Be13Sb (Fm-3c): calculated and measured properties

Density
- calculated, r2SCAN+rVV10: 2.94 g/cm³
- calculated, DFT-r2SCAN: 2.93 g/cm³
- measured: 3 g/cm³ (NaZn13 type, directly measured density)